Relaxed structures from a DFT study of a vacancy of Ge next to interstitial Li in Ge (Fd-3m)

They can include metastable forms and reference structures, such as a clean host or a free molecule. Learned potentials proposed many of the starting structures, and made any amorphous part.

A periodic cell (Ge215Li, charge -3), relaxed in HSE06:
216
Lattice="-16.9712 0.0001 0 -0.0001 16.9732 0 0 0 -16.9735" pbc="T T T"
Ge -16.341 0.63 -16.343
Ge -10.617 0.703 -16.27
Ge -4.91 0.703 -16.269
Ge -13.43 3.542 -16.282
Ge -7.775 3.532 -16.265
Ge -2.118 3.495 -16.269
Ge -16.269 6.355 -16.27
Ge -10.602 6.37 -16.266
Ge -4.947 6.36 -16.265
Ge -13.44 9.198 -16.265
Ge -7.784 9.188 -16.267
Ge -2.118 9.203 -16.27
Ge -10.612 12.026 -16.265
Ge -4.956 12.016 -16.282
Ge -16.268 12.063 -16.269
Ge -13.476 14.855 -16.269
Ge -7.769 14.855 -16.27
Ge -2.045 14.928 -16.343
Ge -12.031 2.121 -14.851
Ge -6.349 2.107 -14.865
Ge -0.648 2.101 -14.871
Ge -14.85 4.941 -14.851
Ge -9.192 4.947 -14.853
Ge -3.522 4.934 -14.865
Ge -12.025 7.78 -14.853
Ge -6.362 7.778 -14.853
Ge -0.708 7.779 -14.855
Ge -14.864 10.623 -14.865
Ge -9.194 10.611 -14.853
Ge -3.536 10.617 -14.851
Ge -6.356 13.437 -14.851
Ge -12.038 13.451 -14.865
Ge -0.768 13.457 -14.871
Ge -3.516 16.205 -14.871
Ge -14.87 16.326 -14.871
Ge -9.193 16.265 -14.855
Ge -2.119 0.703 -13.477
Ge -16.268 14.855 -13.477
Ge -13.43 0.69 -13.431
Ge -7.775 0.707 -13.441
Ge -16.281 3.542 -13.431
Ge -10.61 3.532 -13.441
Ge -4.944 3.529 -13.443
Ge -13.44 6.363 -13.441
Ge -7.777 6.362 -13.439
Ge -2.123 6.36 -13.441
Ge -16.264 9.198 -13.441
Ge -10.61 9.196 -13.439
Ge -4.947 9.195 -13.441
Ge -13.442 12.028 -13.443
Ge -7.777 12.026 -13.441
Ge -2.106 12.016 -13.431
Ge -10.612 14.85 -13.441
Ge -4.956 14.867 -13.431
Ge -14.85 2.121 -12.031
Ge -9.192 2.12 -12.025
Ge -3.522 2.107 -12.038
Ge -12.024 4.948 -12.025
Ge -6.36 4.945 -12.027
Ge -0.703 4.959 -12.014
Ge -14.852 7.78 -12.025
Ge -9.193 7.779 -12.025
Ge -3.535 7.778 -12.025
Ge -12.027 10.613 -12.027
Ge -6.362 10.61 -12.025
Ge -0.712 10.599 -12.014
Ge -9.194 13.438 -12.025
Ge -3.536 13.437 -12.031
Ge -14.864 13.451 -12.038
Ge -12.013 16.27 -12.014
Ge -6.373 16.261 -12.014
Ge -0.708 16.266 -12.047
Ge -16.268 0.703 -10.618
Ge -10.602 0.706 -10.603
Ge -4.947 0.707 -10.612
Ge -13.44 3.532 -10.61
Ge -7.777 3.534 -10.61
Ge -2.122 3.532 -10.612
Ge -16.265 6.37 -10.603
Ge -10.609 6.363 -10.609
Ge -4.949 6.362 -10.61
Ge -13.438 9.196 -10.61
Ge -7.778 9.195 -10.609
Ge -2.121 9.188 -10.603
Ge -16.264 12.026 -10.612
Ge -10.61 12.024 -10.61
Ge -4.947 12.026 -10.61
Ge -13.44 14.851 -10.612
Ge -7.784 14.852 -10.603
Ge -2.118 14.855 -10.618
Ge -12.025 2.12 -9.192
Ge -6.362 2.12 -9.195
Ge -0.708 2.117 -9.194
Ge -14.852 4.947 -9.192
Ge -9.193 4.948 -9.194
Ge -3.535 4.947 -9.194
Ge -12.024 7.779 -9.194
Ge -6.363 7.779 -9.193
Ge -0.708 7.779 -9.194
Ge -14.852 10.611 -9.195
Ge -9.193 10.61 -9.193
Ge -3.535 10.611 -9.193
Ge -12.025 13.438 -9.194
Ge -6.362 13.438 -9.193
Ge -0.708 13.441 -9.193
Ge -14.855 16.266 -9.194
Ge -9.193 16.265 -9.194
Ge -3.532 16.265 -9.193
Ge -13.44 0.707 -7.775
Ge -7.784 0.706 -7.784
Ge -2.118 0.703 -7.769
Ge -16.264 3.532 -7.774
Ge -10.61 3.534 -7.777
Ge -4.947 3.532 -7.777
Ge -13.438 6.362 -7.777
Ge -7.778 6.363 -7.778
Ge -2.121 6.37 -7.784
Ge -16.265 9.188 -7.784
Ge -10.609 9.195 -7.778
Ge -4.949 9.196 -7.777
Ge -13.44 12.026 -7.777
Ge -7.777 12.024 -7.777
Ge -2.123 12.026 -7.775
Ge -16.269 14.855 -7.769
Ge -10.602 14.852 -7.784
Ge -4.947 14.85 -7.775
Ge -9.194 2.12 -6.361
Ge -3.536 2.121 -6.356
Ge -12.027 4.945 -6.36
Ge -6.362 4.948 -6.362
Ge -0.712 4.959 -6.373
Ge -14.852 7.778 -6.361
Ge -9.193 7.779 -6.362
Ge -3.535 7.78 -6.361
Ge -12.024 10.61 -6.362
Ge -6.36 10.613 -6.36
Ge -0.703 10.599 -6.373
Ge -14.85 13.437 -6.356
Ge -9.192 13.438 -6.361
Ge -12.013 16.261 -6.373
Ge -6.374 16.27 -6.373
Ge -14.864 2.107 -6.349
Ge -3.522 13.451 -6.349
Ge -0.708 16.265 -6.341
Ge -4.956 0.69 -4.956
Ge -2.106 3.542 -4.956
Ge -16.281 12.016 -4.956
Ge -13.43 14.868 -4.956
Ge -16.268 0.703 -4.91
Ge -10.612 0.707 -4.946
Ge -13.442 3.53 -4.944
Ge -7.777 3.532 -4.946
Ge -16.264 6.36 -4.946
Ge -10.61 6.362 -4.948
Ge -4.947 6.362 -4.946
Ge -13.44 9.195 -4.946
Ge -7.777 9.196 -4.948
Ge -2.122 9.198 -4.946
Ge -10.61 12.026 -4.946
Ge -4.944 12.028 -4.944
Ge -7.775 14.851 -4.946
Ge -2.118 14.855 -4.91
Ge -12.038 2.107 -3.522
Ge -6.356 2.121 -3.536
Ge -0.768 2.102 -3.516
Ge -14.864 4.934 -3.522
Ge -9.194 4.947 -3.534
Ge -3.536 4.941 -3.536
Ge -12.025 7.778 -3.534
Ge -6.362 7.78 -3.534
Ge -0.708 7.779 -3.532
Ge -14.85 10.617 -3.536
Ge -9.192 10.611 -3.534
Ge -3.522 10.623 -3.522
Ge -12.031 13.437 -3.536
Ge -6.349 13.451 -3.522
Ge -0.648 13.456 -3.516
Ge -14.87 16.205 -3.516
Ge -9.193 16.266 -3.531
Ge -3.516 16.325 -3.516
Ge -13.476 0.703 -2.118
Ge -7.769 0.703 -2.117
Ge -16.268 3.495 -2.118
Ge -10.612 3.532 -2.122
Ge -4.956 3.542 -2.105
Ge -13.44 6.36 -2.122
Ge -7.784 6.37 -2.12
Ge -2.118 6.355 -2.117
Ge -16.269 9.203 -2.117
Ge -10.602 9.188 -2.12
Ge -4.947 9.198 -2.122
Ge -13.43 12.016 -2.105
Ge -7.775 12.026 -2.122
Ge -2.119 12.062 -2.118
Ge -10.617 14.855 -2.117
Ge -4.91 14.855 -2.118
Ge -2.045 0.63 -2.045
Ge -16.341 14.928 -2.045
Ge -3.516 2.101 -0.767
Ge -14.87 13.457 -0.767
Ge -9.193 2.117 -0.707
Ge -0.708 4.926 -0.707
Ge -12.013 4.959 -0.703
Ge -6.374 4.959 -0.711
Ge -14.855 7.779 -0.707
Ge -9.193 7.779 -0.707
Ge -3.532 7.779 -0.707
Ge -12.013 10.599 -0.711
Ge -6.373 10.599 -0.702
Ge -0.708 10.632 -0.707
Ge -9.193 13.441 -0.707
Ge -12.046 16.266 -0.707
Ge -6.341 16.266 -0.707
Li -0.707 16.266 -0.707
Ge -14.87 2.102 -0.647
Ge -3.516 13.457 -0.647

A periodic cell (Ge215Li, charge -2, net moment 1 μB), relaxed in HSE06:
216
Lattice="-16.9712 0.0001 0 -0.0001 16.9732 0 0 0 -16.9735" pbc="T T T"
Ge -16.256 0.716 -16.279
Ge -10.604 0.703 -16.267
Ge -4.978 0.689 -16.295
Ge -13.431 3.541 -16.267
Ge -7.78 3.536 -16.268
Ge -2.129 3.534 -16.273
Ge -16.268 6.368 -16.267
Ge -10.607 6.365 -16.268
Ge -4.948 6.374 -16.271
Ge -13.436 9.192 -16.268
Ge -7.77 9.203 -16.278
Ge -2.124 9.227 -16.268
Ge -16.283 11.995 -16.295
Ge -10.598 12.024 -16.271
Ge -4.848 12.125 -16.334
Ge -13.438 14.844 -16.273
Ge -7.745 14.849 -16.268
Ge -2.018 14.956 -16.162
Ge -12.023 2.116 -14.855
Ge -6.362 2.114 -14.86
Ge -0.716 2.114 -14.86
Ge -14.856 4.948 -14.855
Ge -9.194 4.949 -14.852
Ge -3.539 4.952 -14.855
Ge -12.023 7.778 -14.852
Ge -6.367 7.784 -14.851
Ge -0.721 7.79 -14.865
Ge -14.857 10.61 -14.86
Ge -9.188 10.606 -14.851
Ge -3.606 10.612 -14.874
Ge -12.019 13.434 -14.855
Ge -6.361 13.367 -14.874
Ge -14.858 16.257 -14.86
Ge -9.182 16.252 -14.865
Ge -0.697 13.408 -14.841
Ge -3.565 16.277 -14.84
Ge -2.151 11.995 -13.455
Ge -4.978 14.823 -13.455
Ge -13.442 0.702 -13.443
Ge -7.78 0.701 -13.443
Ge -2.134 0.715 -13.429
Ge -16.27 3.53 -13.443
Ge -10.609 3.532 -13.44
Ge -4.955 3.535 -13.442
Ge -13.44 6.363 -13.44
Ge -7.779 6.365 -13.44
Ge -2.123 6.368 -13.441
Ge -16.27 9.193 -13.443
Ge -10.607 9.193 -13.44
Ge -4.941 9.179 -13.426
Ge -13.436 12.018 -13.442
Ge -7.793 12.032 -13.426
Ge -16.256 14.839 -13.429
Ge -10.604 14.85 -13.441
Ge -14.855 2.117 -12.028
Ge -9.192 2.117 -12.027
Ge -3.543 2.132 -12.013
Ge -12.023 4.949 -12.025
Ge -0.711 4.948 -12.028
Ge -6.367 4.951 -12.023
Ge -14.854 7.78 -12.027
Ge -9.192 7.781 -12.023
Ge -3.541 7.768 -12.012
Ge -12.021 10.606 -12.023
Ge -6.368 10.604 -12.03
Ge -0.716 10.61 -12.03
Ge -14.84 13.43 -12.013
Ge -9.204 13.432 -12.012
Ge -3.539 13.434 -12.035
Ge -12.024 16.262 -12.028
Ge -6.363 16.257 -12.03
Ge -0.716 16.257 -12.03
Ge -16.27 0.702 -10.614
Ge -10.609 0.705 -10.612
Ge -4.955 0.702 -10.609
Ge -13.439 3.533 -10.611
Ge -7.78 3.534 -10.61
Ge -2.123 3.541 -10.603
Ge -16.267 6.363 -10.612
Ge -10.607 6.365 -10.609
Ge -4.952 6.36 -10.601
Ge -13.438 9.192 -10.61
Ge -7.776 9.196 -10.606
Ge -2.124 9.192 -10.608
Ge -16.269 12.018 -10.609
Ge -10.612 12.021 -10.601
Ge -4.952 12.02 -10.613
Ge -7.78 14.849 -10.608
Ge -2.129 14.844 -10.61
Ge -13.431 14.851 -10.603
Ge -12.023 2.119 -9.195
Ge -6.366 2.121 -9.193
Ge -0.711 2.116 -9.196
Ge -14.852 4.949 -9.195
Ge -9.192 4.951 -9.193
Ge -3.538 4.953 -9.191
Ge -12.021 7.78 -9.193
Ge -6.363 7.783 -9.189
Ge -0.708 7.778 -9.195
Ge -14.851 10.606 -9.193
Ge -9.189 10.609 -9.189
Ge -3.537 10.61 -9.192
Ge -12.019 13.435 -9.191
Ge -6.363 13.436 -9.192
Ge -0.711 13.434 -9.192
Ge -14.856 16.262 -9.196
Ge -9.194 16.265 -9.195
Ge -3.539 16.262 -9.192
Ge -13.44 0.705 -7.781
Ge -7.779 0.704 -7.779
Ge -2.123 0.703 -7.776
Ge -16.267 3.532 -7.781
Ge -10.607 3.535 -7.779
Ge -4.952 3.543 -7.784
Ge -13.437 6.365 -7.779
Ge -7.778 6.368 -7.777
Ge -2.123 6.365 -7.779
Ge -16.267 9.193 -7.779
Ge -10.604 9.194 -7.777
Ge -4.95 9.199 -7.771
Ge -13.429 12.021 -7.784
Ge -7.774 12.022 -7.771
Ge -2.126 12.024 -7.77
Ge -10.607 14.85 -7.779
Ge -4.949 14.847 -7.77
Ge -16.268 14.85 -7.776
Ge -14.854 2.117 -6.364
Ge -9.192 2.122 -6.364
Ge -3.54 2.132 -6.376
Ge -0.708 4.949 -6.366
Ge -12.021 4.951 -6.364
Ge -6.363 4.955 -6.361
Ge -14.85 7.781 -6.364
Ge -9.187 7.785 -6.359
Ge -3.53 7.782 -6.362
Ge -12.017 10.609 -6.361
Ge -0.706 10.606 -6.36
Ge -14.84 13.432 -6.376
Ge -9.19 13.443 -6.362
Ge -12.022 16.265 -6.366
Ge -6.367 16.267 -6.36
Ge -0.721 16.252 -6.354
Ge -6.349 10.623 -6.345
Ge -3.535 13.437 -6.344
Ge -16.27 0.701 -4.951
Ge -10.606 0.704 -4.951
Ge -4.941 0.718 -4.965
Ge -13.438 3.534 -4.952
Ge -2.124 3.536 -4.952
Ge -16.267 6.366 -4.951
Ge -16.253 12.032 -4.965
Ge -13.436 14.849 -4.952
Ge -7.776 3.538 -4.948
Ge -10.604 6.368 -4.95
Ge -4.95 6.373 -4.945
Ge -13.434 9.196 -4.948
Ge -7.772 9.201 -4.943
Ge -2.133 9.203 -4.941
Ge -10.599 12.022 -4.945
Ge -4.942 12.03 -4.907
Ge -7.769 14.84 -4.941
Ge -2.124 14.849 -4.917
Ge -12.021 2.121 -3.538
Ge -6.368 2.114 -3.54
Ge -0.716 2.114 -3.534
Ge -14.851 4.951 -3.538
Ge -9.189 4.955 -3.535
Ge -3.537 4.952 -3.534
Ge -12.017 7.783 -3.535
Ge -6.349 7.799 -3.521
Ge -0.706 7.784 -3.538
Ge -14.857 10.605 -3.54
Ge -9.173 10.623 -3.521
Ge -3.477 10.648 -3.496
Ge -12.02 13.436 -3.534
Ge -0.73 13.367 -3.532
Ge -6.325 13.495 -3.496
Ge -3.606 16.244 -3.532
Ge -14.857 16.257 -3.534
Ge -9.188 16.267 -3.538
Ge -13.436 0.703 -2.126
Ge -7.793 0.718 -2.112
Ge -2.15 0.689 -2.149
Ge -16.269 3.536 -2.126
Ge -10.612 3.543 -2.123
Ge -4.952 3.531 -2.124
Ge -13.429 6.36 -2.123
Ge -7.774 6.373 -2.122
Ge -2.126 6.374 -2.12
Ge -16.253 9.179 -2.112
Ge -10.599 9.199 -2.122
Ge -4.942 9.237 -2.114
Ge -13.441 12.021 -2.124
Ge -7.736 12.03 -2.114
Ge -16.283 14.823 -2.149
Ge -10.598 14.847 -2.12
Ge -2.19 12.125 -2.019
Ge -4.847 14.783 -2.019
Ge -0.73 10.612 -0.777
Ge -6.361 16.244 -0.777
Ge -14.84 2.132 -0.714
Ge -9.204 2.132 -0.712
Ge -3.539 2.109 -0.71
Ge -12.019 4.953 -0.709
Ge -6.362 4.952 -0.708
Ge -0.711 4.952 -0.71
Ge -14.84 7.768 -0.712
Ge -9.191 7.782 -0.701
Ge -3.535 7.8 -0.707
Ge -12.02 10.61 -0.708
Ge -14.862 13.434 -0.71
Ge -9.172 13.437 -0.707
Ge -12.019 16.262 -0.71
Ge -0.696 16.277 -0.736
Ge -6.325 10.647 -0.649
Li -3.441 13.531 -0.611

A periodic cell (Ge215Li, charge -1, net moment 2 μB), relaxed in HSE06:
216
Lattice="-16.9712 0.0001 0 -0.0001 16.9732 0 0 0 -16.9735" pbc="T T T"
Ge -16.266 0.707 -16.264
Ge -10.608 0.707 -16.264
Ge -4.949 0.706 -16.264
Ge -13.439 3.538 -16.263
Ge -7.777 3.538 -16.264
Ge -2.122 3.53 -16.272
Ge -16.271 6.371 -16.258
Ge -10.608 6.366 -16.264
Ge -4.949 6.366 -16.262
Ge -13.43 9.193 -16.272
Ge -7.785 9.194 -16.272
Ge -2.122 9.193 -16.252
Ge -16.266 12.021 -16.261
Ge -10.607 12.021 -16.264
Ge -4.944 12.016 -16.258
Ge -13.438 14.849 -16.264
Ge -7.776 14.848 -16.263
Ge -2.122 14.857 -16.272
Ge -12.023 2.123 -14.851
Ge -3.531 4.943 -14.858
Ge -6.371 7.784 -14.858
Ge -14.843 10.603 -14.858
Ge -0.713 13.444 -14.858
Ge -9.192 16.264 -14.851
Ge -6.363 2.121 -14.85
Ge -0.708 2.123 -14.849
Ge -14.854 4.954 -14.848
Ge -9.193 4.952 -14.85
Ge -12.024 7.779 -14.849
Ge -0.709 7.781 -14.83
Ge -9.191 10.608 -14.849
Ge -3.535 10.606 -14.83
Ge -12.022 13.435 -14.85
Ge -6.361 13.433 -14.848
Ge -14.852 16.265 -14.85
Ge -3.536 16.263 -14.849
Ge -13.438 0.707 -13.436
Ge -7.777 0.706 -13.436
Ge -2.122 0.707 -13.435
Ge -16.271 3.543 -13.43
Ge -10.608 3.537 -13.436
Ge -4.949 3.54 -13.435
Ge -13.444 6.371 -13.43
Ge -7.775 6.366 -13.435
Ge -2.154 6.375 -13.426
Ge -16.275 9.226 -13.426
Ge -10.608 9.193 -13.435
Ge -4.94 9.162 -13.426
Ge -13.441 12.021 -13.435
Ge -7.771 12.016 -13.43
Ge -2.09 12.012 -13.427
Ge -16.266 14.847 -13.435
Ge -10.607 14.849 -13.436
Ge -4.944 14.843 -13.43
Ge -14.853 2.123 -12.022
Ge -9.197 2.118 -12.024
Ge -3.533 2.125 -12.02
Ge -6.372 4.943 -12.017
Ge -12.024 4.953 -12.022
Ge -0.709 4.971 -12.021
Ge -14.872 7.781 -12.021
Ge -9.189 7.782 -12.02
Ge -3.501 7.814 -11.988
Ge -12.026 10.605 -12.02
Ge -6.344 10.606 -12.021
Ge -0.743 10.573 -11.988
Ge -14.844 13.444 -12.017
Ge -9.191 13.434 -12.022
Ge -3.535 13.416 -12.021
Ge -12.018 16.269 -12.024
Ge -6.362 16.263 -12.022
Ge -0.711 16.261 -12.02
Ge -16.267 0.707 -10.608
Ge -10.607 0.707 -10.608
Ge -4.948 0.707 -10.608
Ge -13.43 3.53 -10.608
Ge -7.785 3.53 -10.608
Ge -2.122 3.549 -10.608
Ge -16.275 6.375 -10.576
Ge -10.608 6.367 -10.608
Ge -4.94 6.375 -10.64
Ge -13.449 9.193 -10.608
Ge -7.766 9.193 -10.608
Li -2.122 9.193 -10.608
Ge -16.275 12.012 -10.64
Ge -10.608 12.02 -10.608
Ge -4.94 12.012 -10.576
Ge -2.122 14.838 -10.608
Ge -13.43 14.857 -10.608
Ge -7.785 14.857 -10.608
Ge -12.019 2.118 -9.192
Ge -6.362 2.123 -9.194
Ge -0.71 2.125 -9.196
Ge -14.844 4.943 -9.198
Ge -9.191 4.952 -9.194
Ge -3.535 4.971 -9.195
Ge -12.026 7.782 -9.196
Ge -6.344 7.781 -9.195
Ge -0.743 7.814 -9.228
Ge -14.872 10.606 -9.195
Ge -9.189 10.605 -9.196
Ge -3.501 10.573 -9.228
Ge -12.024 13.434 -9.194
Ge -6.371 13.443 -9.198
Ge -0.709 13.416 -9.195
Ge -14.853 16.263 -9.194
Ge -9.197 16.269 -9.192
Ge -3.533 16.261 -9.196
Ge -13.438 0.706 -7.78
Ge -7.777 0.707 -7.78
Ge -2.122 0.707 -7.781
Ge -16.266 3.54 -7.781
Ge -10.607 3.537 -7.78
Ge -4.944 3.543 -7.785
Ge -13.44 6.366 -7.78
Ge -7.771 6.371 -7.785
Ge -2.09 6.375 -7.789
Ge -16.275 9.162 -7.79
Ge -10.608 9.193 -7.781
Ge -4.94 9.225 -7.789
Ge -13.444 12.016 -7.786
Ge -7.775 12.021 -7.781
Ge -2.154 12.012 -7.789
Ge -16.271 14.844 -7.786
Ge -10.608 14.849 -7.78
Ge -4.949 14.847 -7.78
Ge -14.852 2.121 -6.366
Ge -9.192 2.123 -6.365
Ge -3.536 2.123 -6.367
Ge -0.713 4.943 -6.358
Ge -12.022 4.951 -6.366
Ge -6.361 4.954 -6.368
Ge -14.844 7.784 -6.358
Ge -9.191 7.779 -6.367
Ge -3.535 7.78 -6.385
Ge -12.024 10.608 -6.367
Ge -6.372 10.603 -6.358
Ge -0.709 10.606 -6.386
Ge -14.854 13.433 -6.368
Ge -9.193 13.435 -6.366
Ge -3.531 13.444 -6.358
Ge -12.023 16.264 -6.365
Ge -6.363 16.265 -6.366
Ge -0.708 16.263 -6.367
Ge -16.266 0.706 -4.952
Ge -10.608 0.707 -4.952
Ge -4.949 0.707 -4.952
Ge -13.438 3.538 -4.952
Ge -7.776 3.538 -4.953
Ge -16.266 6.366 -4.954
Ge -10.607 6.366 -4.952
Ge -4.944 6.371 -4.958
Ge -2.122 9.193 -4.963
Ge -16.271 12.016 -4.958
Ge -10.608 12.021 -4.952
Ge -4.949 12.021 -4.954
Ge -13.439 14.849 -4.953
Ge -7.777 14.849 -4.952
Ge -2.122 3.53 -4.944
Ge -13.43 9.194 -4.944
Ge -7.785 9.193 -4.944
Ge -2.122 14.857 -4.944
Ge -12.022 2.122 -3.536
Ge -6.364 2.123 -3.537
Ge -0.707 2.118 -3.532
Ge -14.852 4.952 -3.536
Ge -9.192 4.951 -3.537
Ge -3.536 4.952 -3.538
Ge -12.019 7.778 -3.532
Ge -6.362 7.779 -3.538
Ge -0.711 7.782 -3.54
Ge -14.853 10.608 -3.538
Ge -9.197 10.609 -3.532
Ge -3.533 10.605 -3.54
Ge -12.023 13.436 -3.537
Ge -6.363 13.435 -3.536
Ge -0.708 13.434 -3.538
Ge -14.851 16.264 -3.537
Ge -9.193 16.265 -3.536
Ge -3.537 16.269 -3.532
Ge -13.438 0.707 -2.121
Ge -7.777 0.707 -2.121
Ge -2.122 0.707 -2.121
Ge -16.266 3.537 -2.121
Ge -10.608 3.537 -2.121
Ge -4.949 3.537 -2.122
Ge -13.438 6.366 -2.121
Ge -7.777 6.366 -2.122
Ge -2.122 6.367 -2.121
Ge -16.267 9.193 -2.121
Ge -10.608 9.193 -2.121
Ge -4.948 9.193 -2.121
Ge -13.438 12.021 -2.122
Ge -7.777 12.021 -2.121
Ge -2.122 12.02 -2.121
Ge -16.266 14.85 -2.122
Ge -10.608 14.85 -2.121
Ge -4.95 14.849 -2.121
Ge -14.851 2.123 -0.705
Ge -9.193 2.122 -0.706
Ge -3.537 2.118 -0.71
Ge -12.023 4.951 -0.705
Ge -6.363 4.951 -0.707
Ge -0.708 4.952 -0.705
Ge -14.853 7.779 -0.705
Ge -9.197 7.778 -0.71
Ge -3.533 7.782 -0.703
Ge -12.018 10.609 -0.71
Ge -6.362 10.608 -0.705
Ge -0.711 10.605 -0.702
Ge -14.852 13.435 -0.707
Ge -9.192 13.436 -0.705
Ge -3.536 13.434 -0.705
Ge -12.023 16.265 -0.706
Ge -6.364 16.264 -0.705
Ge -0.707 16.269 -0.71
